At the GGA-PBEsol level, trigonal Ga2Al4P5As [P3m1] shows a K0 of 84 GPa. At the r²SCAN level, tetragonal ordered Nb0.75Ta0.25Co [P4/mmm] shows a K0 of 203 GPa.